[r²SCAN] SbSn5Te4 (space group I4/mmm, No. 139): total magnetic moment per atom = 0.0 μB per atom
[the study of a defect (r²SCAN+rVV10, against HSE06's band edges)] 2H-tungsten(IV) sulfide, Mn_{W} defect: E_form (mid-gap Fermi level, growth conditions favoring the defect) = 1.63 eV
[r²SCAN+U] Mn2TeO6 (space group P42/mnm): V/N = 11 Å³ per atom
[r²SCAN, against HSE06's band edges] Bi3InO6 (space group R-3, No. 148), Fe_{i} defect: donor ionisation energy (E_C − E_D) = 0.99 eV, acceptor energy level E_A measured from the top of the valence band = 2.66 eV, depth of the deepest CTL from the closest band edge = 1.48 eV
[r²SCAN] zinc-blende MgSe (space group F-43m): shear modulus G = 18 GPa, elastic modulus = 47 GPa
[r²SCAN] CuZn3InS5 (space group C2221): electronic dielectric permittivity ε_el (r2SCAN meta-GGA) = 6.30
[PBEsol] N6TiZr5 (space group C2/m, No. 12): bulk modulus K = 269 GPa
[r²SCAN] GeRhTa (space group Pnma, No. 62): total magnetic moment per atom = 0.0 μB per atom
[RPBE] hexagonal tantalum heminitride (space group P-31m, No. 162), (11-21) face: N adsorption energy (RPBE) = -2.40 eV
[DD-r²SCANH with spin-orbit coupling] Ba4O10Zr3 (space group I4/mmm, No. 139): theoretical band gap = 5.7 eV
[r²SCAN] Sb8Te3 (space group R-3m, No. 166): mass density = 6.26 g cm⁻³, decomposition energy ΔE_d (compound minus competing phases) = 4 meV per atom, atomization energy per atom = 2.52 eV atom⁻¹, DOS at the Fermi level = 0.06 per eV per atom
[r²SCAN] Hf4MnZn3 (space group P4/mmm, No. 123): total magnetic moment per atom = 0.0 μB per atom
[r²SCAN] FeGaLa2O6 (space group P21/c, No. 14): max. atomic moment = 3.82 μ_B, E(lowest non-FM order) − E(FM) = -227 meV per magnetic atom
[r²SCAN+rVV10] Ca3AlN3 (space group P21/c), (011) surface: E_surf = 1.4 J m⁻²
[r²SCAN] AuCuSSe2SiTeZn (space group P21, No. 4), (100) face (remark: on (100), next to Au): dissociative adsorption barrier of gas-phase H2 (r2SCAN) = 0.757 eV, dissociative chemisorption energy of H2 with fragments on neighbouring sites at the r²SCAN level = 0.47 eV, r2SCAN transition-state energy for H2 dissociation = 0.76 eV
[r²SCAN] La2N3Ti (space group C2/c, No. 15): mass density = 6.34 g cm⁻³, decomposition energy ΔE_d (compound minus competing phases) = 23 meV per atom, atomization energy per atom = 6.13 eV atom⁻¹, DOS at the Fermi level = 0.36 per eV per atom